Formula & Space group & Case & Method & Result \\
\hline
Mg₂AuZn₃ & R3̄m & - & r2SCAN meta-GGA & lattice parameter a 5.137 Å; c-axis lattice parameter 13.04 Å \\
MgLa₂Co₂ & Immm & - & r2SCAN meta-GGA & lattice parameter a 4.417 Å; lattice constant b 5.795 Å; c-axis lattice parameter 8.598 Å; ρ 6.337 g/cm^3; average nearest-neighbor distance 2.675 Å; minimum atomic pair distance r_min 2.206 Å \\
Hf2Ta2V3C7 & R3m & Ti substituting for V (site 3 of 3), 16.7% Ti & r2SCAN meta-GGA & lattice parameter a 3.120 Å; c-axis lattice parameter 53.02 Å; mean distance between the dopant and its 6 nearest neighbours 2.190 Å; per-atom volume change ΔV/V0 0.847 % \\
YNiCuSi2 & I-4m2 & - & r2SCAN meta-GGA & lattice parameter a 3.958 Å; c-axis lattice parameter 9.675 Å; ρ 5.858 g/cm^3; average nearest-neighbor distance 2.471 Å; minimum atomic pair distance r_min 2.328 Å \\
Zn₂InPN₄ & Pmn2₁ & - & r2SCAN meta-GGA & lattice parameter a 6.389 Å; lattice constant b 5.513 Å; c-axis lattice parameter 5.226 Å \\
Hf3MnPd2 & P4mm & - & r2SCAN meta-GGA & lattice parameter a 3.265 Å; c-axis lattice parameter 10.19 Å; ρ 12.28 g/cm^3; average nearest-neighbor distance 2.818 Å; mean Mn–neighbor distance (14 nearest neighbors) 2.991 Å \\
SrRh₆SiAs₃ & P6̄m2 & - & r2SCAN meta-GGA & lattice parameter a 7.190 Å; c-axis lattice parameter 3.805 Å \\
BiRhBr₆ & - & ultrathin sheet & r2SCAN meta-GGA & lattice parameter a 6.895 Å; thickness excluding van der Waals radii 2.995 Å \\
Hf₃Zr₂CN₄ & I4/mmm & - & r2SCAN meta-GGA & lattice parameter a 3.234 Å; c-axis lattice parameter 22.88 Å \\
enargite-type Cu₃PSe₄ & - & hafnium incorporated on the copper sublattice (site 1 of 2), 1 in 12 & r2SCAN meta-GGA & lattice parameter a 7.769 Å; lattice constant b 6.627 Å; c-axis lattice parameter 6.595 Å; mean distance between the dopant and its 4 nearest neighbours 2.531 Å; per-atom volume change ΔV/V0 4.014 % \\
B2 YbCd & - & lead incorporated on the cadmium sublattice, 1 in 16 & r2SCAN meta-GGA & lattice parameter a 3.750 Å; mean distance between the dopant and its 8 nearest neighbours 3.260 Å; per-atom volume change ΔV/V0 0.550 % \\
ordered Sc₀.₄In₀.₄Ga₀.₂N & Immm & - & HSE06 hybrid DFT & lattice parameter a 3.170 Å; lattice constant b 4.548 Å; c-axis lattice parameter 15.87 Å; ρ 6.668 g/cm^3; average nearest-neighbor distance 2.209 Å; minimum atomic pair distance r_min 2.144 Å \\